First-principles data

ordered Ba₀.₅Ca₀.₅As (#187), uniaxially strained by -2% along [1-100] / r²SCAN (remark: without LO-TO splitting) / highest zone-center phonon frequency: 229 cm-1
Sc2Pd2AgAu (Amm2) / GGA-PBEsol / volume: 17.1 Å³/atom
LiYAuTl (F-43m) / MS-B86bl / formation energy: -0.61 eV/atom
MgSnO3 (P21/m), on the lattice of MgGeO3 / SevenNet-0+D3(BJ) (machine-learned potential) (remark: without LO-TO splitting) / highest zone-center phonon frequency: 788 cm-1
Co₂HfGe₂ (#139) / r²SCAN / lattice constant a: 3.776 Å / lattice constant c: 9.935 Å / density: 10.35 g/cm³ / mean distance to the nearest neighbour: 2.410 Å / mean distance from Hf to its 16 nearest neighbours: 3.024 Å
Gd₃GaO (#221) / WC (remark: not the ground state) / net magnetic moment: 4.25 μB/atom
1T-HfS₂ (#164) / HSE06+D3 / calculated band gap: 1.97 eV; vs measured: band gap 1.96 eV
Ba2AlNbO6 (Fm-3m), at 3 GPa / HSE / calculated smallest direct gap: 4.497 eV